Simulation summary

When InMg3O (space group Pm-3m, cubic) is calculated with r2SCAN, the Poisson's ratio (Hill average) is 0.284, the longitudinal speed of sound in a polycrystal is 5.471 km/s, the transverse speed of sound in a polycrystal is 3.006 km/s and the elastic Debye temperature is 392.7 K. We ran PBEsol on a neutral Sb interstitial in La2ZrRh4Sb3 (space group P-4m2) (30-atom cell) and found that its density of states within about 0.4 eV of the Fermi level is 0.668 states/eV per atom. When the AlRu2Ta3 (110) surface (space group P4/mmm, tetragonal) (slab thickness = 8.4 Å) is calculated with vdW-DF-C09, the calculated band gap is 0.0 eV. We ran HSE06 on Co3RhLa2As4 (space group P-4m2, tetragonal) (remark: doubtful: it includes the strain energy of another functional's geometry) and found that its energy of formation is -0.9 eV/atom. When the anatase TiO2 (110) surface (slab thickness = 4.0 Å) is calculated with WC, the ionization energy is 6.0 eV. In the lab, TiO2 (anatase, I41/amd) shows an ionisation energy of 7.3 eV (valence band maximum relative to vacuum). We ran PBEsol on In3As2P (space group Cmc21, orthorhombic) and found that its bulk modulus is 58 GPa. When Co5Cr3 (space group Cmmm, orthorhombic) is calculated with SCAN+rVV10 (remark: doubtful), the density of states within about 0.4 eV of the Fermi level is 0.930 states/eV per atom, the spin polarisation near the Fermi level is -2.09 % and the largest spin moment on one atom is 2.696 μB. When the (11-20) surface of BaCaCu2Si2 (space group P-3m1) (4.1 Å film) is calculated with vdW-DF3-opt1 (remark: doubtful: it includes the strain energy of another functional's geometry), the surface energy is 1.1 J/m2. We ran HSEsol on Ti2HgCl4 (space group C2/m) and found that its calculated widest gap near the Fermi level is 0.676 eV and its calculated gap between filled and empty levels is 0.676 eV. When Hg replacing Al (Hg_Al) (14-fold site) in Al2Cu4TiSc (space group P4/mmm, tetragonal) (substituted fraction x = 1/8) is calculated with rMS-RPBEl, the density of states within about 0.4 eV of the Fermi level is 0.336 states/eV per atom. When AuAgBa4O4F2 (space group C2/m, monoclinic) is calculated with HSE06, the volume is 23 Å³/atom. We ran HSE06 on Cu4AgDy (space group I-4m2, tetragonal) and found that its density of states within about 0.4 eV of the Fermi level is 0.378 states/eV per atom, its spin polarisation near the Fermi level is -11.46 % and its largest spin moment on one atom is 5.077 μB.